Computed values

Calculations on the Zn_Cu-O_i pair in copper (space group Fm-3m, cubic) (cell with 108 lattice sites, defect–defect distance 4.03 Å, 1 bridging host atom, O 6-fold coordinated to Cu) with PBEsol on rescaled r2SCAN geometries (remark: not checked against measurements) yield an E_bind (> 0 attractive, < 0 repulsive) of 0.007 eV.

Calculations on single nickel adatom on suspended monolayer HfSe2 (1T polytype) without defects with r2SCAN+rVV10 (remark: this method missed its lab check) yield a maximum binding energy over all sites, relative to the free atom (positive = bound) of 4.00 eV and an energy at the most stable site relative to bulk Ni of 0.85 eV.

With r2SCAN+rVV10, we obtain for lone nickel adatom on suspended monolayer 1H-WS2 with one W vacancy and its entire first S coordination shell of six atoms also vacant (remark: this method missed its lab check; the empty opening is metastable) a maximum binding energy over all sites, relative to the free atom (positive = bound) of 5.80 eV, an energy at the most stable site relative to bulk Ni of -0.95 eV and an energy relative to an adatom on the pristine sheet at its deepest site of -2.80 eV.

With HSE06+rVV10 on r2SCAN+rVV10 geometries, we obtain for single Cu atom on freestanding pristine graphene (remark: the same calculation in r2SCAN+rVV10 missed its lab check) a maximum binding energy over all sites, relative to the free atom (positive = bound) of 0.25 eV and a transition-state energy relative to the isolated atom, for passage through the sheet of 9.22 eV.

Calculations on a single Li adatom on free-standing pristine monolayer h-BN under 2% biaxial tensile strain with r2SCAN+rVV10 (remark: this method missed its lab check) yield a maximum binding energy over all sites, relative to the free atom (positive = bound) of 0.15 eV, a transition-state energy relative to the isolated atom, for passage through the sheet of 5.84 eV, an energy at the most stable site relative to bulk Li of 1.47 eV and a transition-state energy for passing through the sheet, relative to bulk Li of 7.46 eV.

With HSE06+rVV10 on r2SCAN+rVV10 geometries, we obtain for one Ta atom on free-standing monolayer 1H-MoS2 with Re in place of one Mo (remark: the same calculation in r2SCAN+rVV10 missed its lab check; a lower state that displaces an atom of the sheet isn't counted) a maximum binding energy over all sites, relative to the free atom (positive = bound) of 6.12 eV and an energy relative to an adatom on the pristine sheet at its deepest site of -3.20 eV.

Calculations on single Ni atom on unsupported graphene with a six-carbon hole (one ring) functionalized with F, one per rim atom on all 6 rim atoms with rev-vdW-DF2 on r2SCAN+rVV10 geometries (remark: the same calculation in r2SCAN+rVV10 missed its lab check; a lower state that displaces an atom of the sheet isn't counted) yield a maximum binding energy over all sites, relative to the free atom (positive = bound) of 1.85 eV and an energy relative to an adatom on the pristine sheet at its deepest site of -0.34 eV.

Calculations on single iridium adatom on suspended monolayer HfSe2 (1T polytype) without defects with HSE06+rVV10 on r2SCAN+rVV10 geometries (remark: the same calculation in r2SCAN+rVV10 missed its lab check) yield a maximum binding energy over all sites, relative to the free atom (positive = bound) of 4.78 eV and a transition-state energy relative to the isolated atom, for passage through the sheet of -3.57 eV.